Simulation summary

Calculations on the ligand transfer F* + HCl → Cl* + HF, which hands Cl to a top Al atom (originally bonded to 5 F) on α-AlF3(01-12) (CN = 5 site) (1.92 nm² cell) with ωB97M-V//r2SCAN+rVV10 (remark: not checked against measurements) yield an E(most strongly bound state found) − E(separated reactants) of -1.19 eV.